First-principles data

Y4SbTe2S in P2/m
functional: r2SCAN+rVV10
mean Bader effective charge QB of Y: 1.67 e
mean Bader effective charge QB of Sb: -1.91 e
mean Bader effective charge QB of Te: -1.48 e
mean Bader effective charge QB of S: -1.82 e